Computed values

crystal  symmetry  system  theory  remark  result
Co3TlAl2  P4/mmm, No. 123  -  HSE06  without LO-TO splitting  highest-frequency Γ mode without LO–TO splitting 417 cm⁻¹
Sr2PtP  Amm2  -  HSE06  -  incompressibility 52 GPa
Mg2Zn2S3Se  Pm  -1.6% uniaxial strain along [010]  PET-MAD-S 1.6 (machine-learned potential)  -  volume 21.8 Å³ per atom
Cd2AlBiO6  R3, No. 146  -  WC  -  calculated energy gap 0.76 eV
WPtCd  P4/nmm, No. 129  -  MACE-MPA-0 (machine-learned potential)  without LO-TO splitting  highest-frequency Γ mode without LO–TO splitting 156 cm⁻¹
AgGeBi  P3m1, No. 156  -  PET-OMat-S (machine-learned potential)  -  stiffness matrix element C11 59.09 GPa; stiffness matrix element C12 80.08 GPa; stiffness matrix element C13 44.70 GPa; stiffness matrix element C33 59.63 GPa; stiffness matrix element C44 9.09 GPa
Ni2In  Fd-3m, No. 227  fixed Cu2In cell  PBEsol  -  lowest ω_opt(Γ) (< 0 if imaginary) 71.87 cm⁻¹
AgCu2Cl4  I-4  -  PBEsol  -  lowest ω_opt(Γ) (< 0 if imaginary) 43.12 cm⁻¹
NiAuCu2  R3m, No. 160  -  PET-OMat-S (machine-learned potential)  -  ΔE_f 0.10 eV atom⁻¹
Pb2SiGe3  Cm, No. 8  -  PBEsol  -  electronic density of states near the Fermi level (within about 0.2 eV) 0.115 states/eV per atom; Hill-averaged shear modulus G_H 27.07 GPa; E_VRH 68.84 GPa; ν (Hill average) 0.272; aggregate compressional wave velocity V_P 3.611 km/s; v_t (polycrystal) 2.022 km/s
B3P2Bi  P3m1, No. 156  fixed B3P2Sb cell  r2SCAN  -  average nearest-neighbor distance 1.998 Å; Bi-site bond length averaged over the 4 nearest neighbours 2.219 Å
GaAl2P2As  P3m1, No. 156  +1.5% isotropic strain within the (0001) plane  PBEsol  -  energy relative to the unstrained structure 4.975 meV per atom; mean in-plane normal stress in the tension-positive convention 2.549 GPa